DFT results

Cu2MgSiTe4 (I-42m, #121); HSE06 hybrid DFT; theoretical electronic band gap 1.56 eV
pyrochlore Tl2Ru2O7; GGA-PBEsol; crystallographic density D_x 9.00 g/cm^3; formation energy with respect to competing phases 10 meV/atom; total density of states (TDOS) at E_F 0.60 per eV per atom